Calculated properties

Within r²SCAN+D3(BJ)-ATM, the (110) face of intermetallic La$_4$AgIn (P4/mmm, no. 123) (d$_{slab}$ = 5.5 Å) is found to have an electron work function of 3.16 eV. Within mBEEF, Sn$_2$Bi$_{10}$Se$_9$O$_{12}$ (Cm, no. 8) (well-separated dopants) (remark: doubtful: it includes the strain energy of another functional's geometry) is found to have a defect–defect interaction energy (negative if attractive) of -0.716 eV. The (001) surface of BaPdGe (P213) (13.5 Å film) was studied in HSE, where its theoretical band gap equals 0.00 eV. Titanium replacing bismuth (6-fold site) in Bi$_2$Se$_2$ClI (P3m1, no. 156) (sublattice concentration 1/8) was studied in HSE06+D3(BJ), where its theoretical energy gap between occupied and unoccupied states equals 1.561 eV, its net μ$_{spin}$ per cell equals 1 μ_B and its max. atomic spin moment m$_s$ equals 0.880 μ_B. Within r²SCAN, titanium replacing scandium (next to 6 Cl) in Sc$_7$BCl$_{12}$ (R$\bar{3}$, no. 148) (sublattice concentration 1/14) (remark: doubtful) is found to have a max. atomic spin moment m$_s$ of 1.685 μ_B. A neutral nitrogen vacancy defect (site 1 of 6) in scandium indium gallium nitride (ScIn$_2$Ga$_3$N$_6$) (Cm, no. 8) (periodic cell with 36 atoms) was studied in HSE, where its theoretical largest spacing between adjacent energy levels near the Fermi level equals 2.327 eV and its theoretical energy gap between occupied and unoccupied states equals 0.000 eV. Within PET-MAD-S 1.6 (machine-learned potential), neutral hydrogen at an interstitial site in intermetallic MgHf$_{12}$Al$_3$ (P4/mmm, no. 123) (vs. pure elements, 32 atoms/cell) is found to have an E$_f$ of -0.72 eV. The (010) surface of Ag3SeF2 (Immm) (10.3 Å film) was studied in r²SCAN+SOC, where its electron work function equals 5.26 eV.